Calculated properties

| Compound | Case | Method | Remark | Result |
|---|---|---|---|---|
| zinc-blende AlAs | diffusion of the La_Al-V_Al complex, path: the lowest for long-range travel, charge -3 | HSE06 | not checked against measurements | lowest principal value of the elastic dipole difference, saddle point minus orientation-averaged ground state (positive = expansive) -12.4 eV; second-largest eigenvalue of the migration dipole tensor P_sad − ⟨Pgs⟩, ground state averaged over its orientations, positive sign for dilation 1.1 eV; ΔP_max, largest principal elastic dipole of the transition state after subtracting the orientation-averaged ground-state dipole (positive for dilatation of the crystal) 2.5 eV |
| amorphous SiO2 with 4.1 OH per nm² | O atom (in a molecule with no bond to the surface; bonded to H and C; accepting 2 H bonds from O, donating an H bond to O) of intact adsorbed tBuOH, coverage 0.69 per nm² | HSE06 ΔSCF on r²SCAN+rVV10 geometries | its lab check passed, but had no case like this; one small patch, and a learned potential made the glass; the surface is metastable, as it has a lower form | O 1s BE (vs. E_vac of the adsorbate-free surface, one-point calibration to experiment) 538.71 eV; O 1s core-level shift with respect to the substrate line 0.54 eV |
| gaseous SiO(OH)2 | name: dihydroxooxosilicon | binary-encounter-Bethe (BEB) theory on G0W0 levels//ωB97X-D3(BJ) | this method missed its lab check | peak value of the total electron ionisation cross-section Q_ion 8.09 Å² |
| gaseous RhF2Cl | name: chlorodifluororhodium | binary-encounter-Bethe (BEB) theory on G0W0 levels//ωB97X-D3(BJ) | not checked against measurements | 100 eV total electron ionisation (EI) cross-section 10.7 Å²; 200 eV total electron ionisation (EI) cross-section 9.17 Å²; 500 eV total electron ionisation (EI) cross-section 5.77 Å²; 1000 eV total electron ionisation (EI) cross-section 3.60 Å² |
| amorphous indium-zinc oxide (1:3 In:Zn) | O atom (bonded to 1 In and 3 Zn; 2.88 Å from the defect) at an O vacancy holding one H (charge +1; as H on metal; the missing O was bonded to 1 In and 3 Zn; nearest metals Zn at 1.8 Å, In at 2.1 Å, Zn at 2.5 Å, Zn at 2.6 Å and Zn at 2.9 Å) | HSE06 on r²SCAN geometries | such values missed their lab check; a learned potential made the glass | ¹⁷O quadrupolar coupling constant C_Q 2.68 MHz |
| isolated Zr adatom at the B-type step (triangular microfacet) on Al(111) | - | RPBE | the same calculation in r2SCAN+rVV10 missed its lab check on barriers; the adatom is metastable, as it's lower once it enters or rearranges the surface | migration barrier on the upper terrace, by hopping 0.189 eV; barrier to adatom hopping along the ascending step edge, on the lower terrace side 0.164 eV; step-descent barrier by hopping, from the upper step edge 0.838 eV; Ehrlich–Schwoebel barrier for hopping (step-descent saddle energy minus terrace saddle energy) 0.822 eV; step-edge exchange barrier for downward transport, referenced to the adatom at the upper edge 0.007 eV; Schwoebel barrier for exchange at the step edge (descent saddle less terrace saddle) -0.009 eV |
| bare monoclinic HfO2(-111) | reaction TaCl5 → TaCl4* + Cl* (dissociative adsorption), 1.31 nm² cell | r²SCAN+rVV10 | - | final-state Ta–O bond length (new bond) 1.85 angstrom; final-state Cl–Hf bond length (new bond) 2.41 angstrom |
| gaseous Rh(O2CH)3 | name: tris(formato)rhodium | G0W0@ωB97X-D3(BJ)//ωB97X-D3(BJ) | not checked against measurements | ionization energy of occupied level 1, counted from the highest, degenerate levels grouped 10.1 eV; ionization energy of occupied level 2, counted from the highest, degenerate levels grouped 10.5 eV; ionization energy of occupied level 3, counted from the highest, degenerate levels grouped 11.6 eV; ionization energy of occupied level 4, counted from the highest, degenerate levels grouped 12.0 eV; ionization energy of occupied level 5, counted from the highest, degenerate levels grouped 12.7 eV; ionization energy of occupied level 6, counted from the highest, degenerate levels grouped 13.4 eV |